First-principles data

BAs(001) contacted by TaV2
functional: DFT-r2SCAN
interface energy: 0.80 J/m2

Nb3Au2 on BAs(001)
functional: DFT-r2SCAN
interface energy: 0.80 J/m2

TiSe on 4H-SiC(000-1)
functional: DFT-r2SCAN
interface energy: 2.06 J/m2

Ho on 3C-SiC(001)
functional: DFT-r2SCAN
interface energy: 0.80 J/m2

YNi3 on BeTe(001)
functional: DFT-r2SCAN
interface energy: -0.03 J/m2

N-terminated diamond(111) contacted by Sn
functional: DFT-r2SCAN
interface energy: 3.47 J/m2

diamond(100) contacted by WB2
functional: DFT-r2SCAN
interface energy: 3.10 J/m2

TaS2 on ZnS(001)
functional: DFT-r2SCAN
interface energy: 0.68 J/m2

diamond(100) contacted by TaAl3
functional: DFT-r2SCAN
interface energy: 4.13 J/m2

Ge(110) contacted by Zr2Cu
functional: DFT-r2SCAN
interface energy: -1.64 J/m2

Ga2AsSb(001) contacted by PtSn4
functional: DFT-r2SCAN
interface energy: 0.53 J/m2

Si(111) contacted by Y5Ge3
functional: DFT-r2SCAN
interface energy: 0.16 J/m2

AlP(001) contacted by Sc3In
functional: DFT-r2SCAN
interface energy: -0.78 J/m2

GaN(10-10) contacted by NiZn
functional: DFT-r2SCAN
interface energy: 1.69 J/m2

Ir2Si on α-Ga2O3(0001)
functional: DFT-r2SCAN
interface energy: 1.06 J/m2

c-BN(001) contacted by ScSi
functional: DFT-r2SCAN
interface energy: 1.60 J/m2

O-terminated diamond(111) contacted by ScIn3
functional: DFT-r2SCAN
interface energy: -4.87 J/m2

GaSb(100) contacted by CaPb3
functional: DFT-r2SCAN
interface energy: -0.14 J/m2

AlGaN2(0001) contacted by Ca
functional: DFT-r2SCAN
interface energy: 0.29 J/m2

GaAs(100) contacted by Au3Zn
functional: DFT-r2SCAN
interface energy: 0.65 J/m2

GaN(10-10) contacted by Mo2C
functional: DFT-r2SCAN
interface energy: 2.22 J/m2

InGaAs2(110) contacted by RhSi
functional: DFT-r2SCAN
interface energy: 1.15 J/m2

AlGaN2(000-1) contacted by LaPt5
functional: DFT-r2SCAN
interface energy: 1.28 J/m2

BP(110) contacted by Sc
functional: DFT-r2SCAN
interface energy: -2.26 J/m2